Task: estimate the DFT (r2SCAN) result for Co3HgZn2Zr3 in Amm2 (remark: doubtful: the reference from which the result counts may be unsound).
Answer: ZrCoZn–ZrCoHg mixing energy (P-62m endmembers as reference) -17.53 meV atom⁻¹